Calculated properties

formula  case  theory  remark  stable charge state across the a-InGa₃Zn₂O₈ band gap [e]
defect complex of C_O and H near the interface of amorphous HfO₂ on amorphous InGa₃Zn₂O₈  1.9 Å into the a-InGa₃Zn₂O₈ from interface 1  r2SCAN  one site in one model; shallow levels aren't counted; the passivant doesn't stay bonded at the defect; includes a wider rearrangement of the stack  7
Ga on Al's site near the interface of amorphous Al2O3 on amorphous InGa3Zn2O8  0.3 Å into the amorphous Al2O3 from interface 2, at a site bonded to 4 O  TASK  one site in one model; shallow levels aren't counted  0.00